DFT results

At the r²SCAN level, a Nb substitutional on Ta in AgTaS3 (Cmcm) (1 in 6) shows a substitutional energy of 0.01 eV.
At the PBEsol level, a neutral Cd vacancy defect (site 2 of 6) in ordered CdS0.5Se0.5 (P3m1) (36-atom cell, from the pure elements) shows a formation energy of 3.69 eV.
At the rev-vdW-DF2 level, ZrSeTe (P-6m2) shows a cell parameter a of 3.781 angstrom and a cell parameter along the c axis of 13.41 angstrom.
According to vdW-DF-C09, a S substitutional on N in γ-Ge3N4 (Fd-3m) (1 in 16) has a calculated largest eigenvalue gap in the neighborhood of the Fermi level of 0.552 eV and a calculated E_gap (HOMO-LUMO) of 0.000 eV.
At the PBE level, ordered Hf0.75Zr0.25C (R-3m) shows a cell parameter a of 3.302 angstrom and a cell parameter along the c axis of 32.35 angstrom.
According to HSE06+D4, the defect stannite ZnGa2S4 (101) surface (13.9 Å film) has a calculated E_gap of 3.11 eV.
At the r²SCAN+rVV10 level, a neutral H interstitial in beta-Si3N4 (28-atom cell, N-rich) (remark: doubtful: it includes the strain energy of another functional's geometry) shows a formation energy of 4.10 eV.
According to PBEsol, Sn substituting for B (3-fold site) in α-BiB3O6 (C2) (1 in 12) has a net spin magnetic moment per cell of 1 μ_B and a largest local spin magnetic moment μ_spin of 0.094 μ_B.